Simulation summary

We ran r2SCAN+rVV10//rev-vdW-DF2 on N<sub>2</sub>H<sub>4</sub>(a) → NH<sub>2</sub>NH(a) + H(a) on Ru(0001) precovered with 1.3 1,5-COD/nm² (1.59 nm² cell, cod: 1,5-cyclooctadiene) (remark: the same calculation in rev-vdW-DF2 missed its lab check on clean surfaces' barriers; the clean surface's cell may differ in width) and found that its E<sub>TS</sub>(covered) − E<sub>TS</sub>(clean), both relative to the gas phase is 0.38 eV.
When the reaction N2H4* → NH2NH* + H* on Rh(111) precovered with 1.9 (Cp) per nm² (1.57 nm² cell) is calculated with r2SCAN+rVV10//rev-vdW-DF2 (remark: the same calculation in rev-vdW-DF2 missed its lab check on clean surfaces' barriers; the slab's lower magnetic state isn't used; the clean surface's cell may differ in width), the E<sub>TS</sub>(covered) − E<sub>TS</sub>(clean), both relative to the gas phase is 0.33 eV.